Simulation summary

HSE06 predicts that Ca2FeAl2Si3O13 (space group P21/m) has a calculated lowest direct bandgap of 1.93 eV.

HSE06 gives TbPaGe2O8 (space group I-4m2) (remark: 4f levels left out) a calculated lowest direct bandgap of 4.98 eV, a calculated electronic band gap E_g with SOC included of 4.55 eV and a calculated E_g^dir (with SOC) of 4.58 eV.

r²SCAN gives CaMgTi2O6 (space group C2/c) a calculated lowest direct bandgap of 4.54 eV.

r2SCAN+U gives AcMnGeO5 (space group C2/c) a calculated lowest direct bandgap of 2.49 eV and a calculated electronic band gap E_g with SOC included of 2.26 eV.